First-principles data

r²SCAN-D4/SMD//B3LYP-D4 with no outer waters gives the aqueous conversion of [MoO3(H3SiO4)2(H2O)]²⁻ (distorted octahedral, singlet, ligand bound by 2 O, protonated at O ×6) to [MoO2(H3SiO4)2(OH)2]²⁻ (octahedral, singlet, ligand bound by 2 O, protonated at O ×6) (balanced by liquid water; ligand, in any protonation state: silicate) (remark: not checked against measurements) a standard free energy change ΔG° at 25 °C of 9.3 kJ mol⁻¹.

LC-ωPBE-D3(BJ)/SMD//B3LYP-D4 with no outer waters predicts that the aqueous conversion of [Cu(C7H3NO4)(H2O)]⁻ (distorted T-shaped, singlet, ligand bound by 1 carboxyl O and 1 ring N) to [Cu(C7H3NO4)(H2O)]⁻ (square planar, singlet, ligand bound by 2 carboxyl O and 1 ring N) (ligand, in any protonation state: dipicolinate) (remark: not checked against measurements) has a standard free energy change ΔG° at 25 °C of -2.1 kJ mol⁻¹.

ωB97M-V/SMD//B3LYP-D4 with no outer waters gives the aqueous conversion of [NbO(OH)4(H2O)]⁻ (distorted octahedral, singlet) to [NbO2(OH)2]⁻ (tetrahedral, singlet) (water in the balanced reaction taken as liquid) (remark: not checked against measurements) a standard free energy change ΔG° at 25 °C of 4.4 kJ mol⁻¹.

PBE0-D3(BJ)/SMD//B3LYP-D4 with no outer waters gives the aqueous conversion of [In(C6H5O7)(OH)(H2O)2]⁻ (distorted octahedral, singlet, ligand bound by 1 alcohol OH and 2 carboxyl O, protonated at coordinated alcohol O) to [In(C6H5O7)(OH)(H2O)]⁻ (trigonal bipyramidal, singlet, ligand bound by 1 alcohol O and 2 carboxyl O, protonated at carboxyl O) (balanced by liquid water; ligand, in any protonation state: citrate) (remark: not checked against measurements) a standard free energy change ΔG° at 25 °C of 10.3 kJ mol⁻¹.